Simulation summary

Q: What does r²SCAN+rVV10 give for lead sulfide (100)/BaZrN₂(001)?
A: The work of separation is 1.04 J/m², the shortest distance across is 2.90 Å and the interface dipole is 2.61 eV.

Task: estimate the dielectric-dependent PBE0 result for the a-Ba₀.₈La₀.₂O₁.₁–silicon interface (remark: a learned potential made the glass; this method failed its lab check).
Answer: computed insulator gap 4.205 eV

Q: What does DFT-r2SCAN give for a-HfO₂ covered by CoIn (remark: a learned potential made the glass; this method failed a lab check: effective work function on HfO₂)?
A: The effective work function is 4.035 eV.

Task: estimate the r²SCAN+rVV10 result for R-3m PtCoO2(0001) on P-3m1 CaZn2P2(10-11) (remark: this method failed a lab check: work of separation).
Answer: work of separation 3.17 J/m²